Simulation summary

We ran DFT (PBEsol) on the (100) surface plane of Ca-Ti-Ir compound CaTi2Ir2 in I4/mmm (d_slab = 6.3 Å) and found that its vacuum work function is 3.86 eV.
We ran r2SCAN meta-GGA on Cu3Au-type PtNi3 and found that its density of states within about 0.4 eV of the Fermi energy is 1.159 states/eV per atom, its near-E_F spin polarization is -71.59 % and its max. atomic spin moment m_s is 0.852 μ_B.